Simulation summary

When InGaAs2 in #8 (ordered, space group Cm, 44% unlike pairs) is calculated with hybrid DFT (HSE06) (remark: doubtful: it includes the strain energy of another functional's geometry), the energy relative to the Cm ordering with 61% unlike pairs is 10.39 meV per atom.